Computed values

Within derived from HSE06 and from r²SCAN's bands fitted to HSE06's (with spin-orbit coupling), LiNbO3-type ZnSnO₃ (temperature: 300, bands: hse06, carriers: electrons, doping: 19) is found to have a calculated energy gap including spin-orbit interaction of 3.19 eV. In experiments on it, the band gap is 3.4 eV. monoclinic Na₃Cu₉Hf₄Ti₂O₁₈ in C2 was studied in r²SCAN, where its calculated energy gap including spin-orbit interaction equals 1.61 eV. Within HSEsol, monoclinic CsZn₂AlTe₄ in P2/c is found to have a calculated energy gap including spin-orbit interaction of 2.69 eV and an energy above the lowest-energy combination of other phases of 46 meV/atom. Within r²SCAN's bands with HSE06's correction to the gap (with spin-orbit coupling), cubic Au₃TaTe₄ in P-43m (temperature: 900, carriers: electrons, doping: 19) is found to have a calculated energy gap including spin-orbit interaction of 1.66 eV.